Simulation summary

DFT (PBEsol) gives MgSr2S3 [P-3m1] a formation energy from the elements of -1.92 eV per atom.

DFT (r2SCAN) gives P_Al[0] (site 3 of 3) in Al3GaAs2P2 [Pm] (32-atom cell, from the pure elements) a formation energy E_f of 3.47 eV.

r²SCAN+D3(BJ) gives As_Se (site 5 of 6) in W3TaS2Se6 [Pm] (1 in 12) a density of states within about 0.4 eV of the Fermi energy of 0.380 states/eV per atom.

MACE-MPA-0 (machine-learned potential) gives Mn_Ni in Ni3IrSi4 [R3] (1 in 12) a substitution energy of -0.19 eV.

hybrid DFT (HSE06) gives a neutral Se vacancy (site 1 of 3) in a sheet of HfZrSSe3 (48-atom cell) (remark: doubtful: a hybrid seldom loses a moment, so this one has probably kept a false state from its start) a calculated width of the largest electronic gap close to EF of 1.488 eV, a net spin magnetic moment per cell of 0.000 μ_B and a maximum spin magnetic moment on a single atom of 0.023 μ_B.

DFT (LDA) predicts that a (100)-oriented FeHf4 surface [I4/m] (7.7 Å film) has a work function of 3.20 eV.

DFT (LDA) gives Ag_Cu (6-fold site) in Cu5Sc [P6/mmm] (1 in 30) a density of states within about 0.4 eV of the Fermi energy of 0.584 states/eV per atom.

DFT (r2SCAN) gives C_i[0] in Ir6CrTi [P-6m2] (24-atom cell, from the pure elements) a formation energy E_f of 1.98 eV.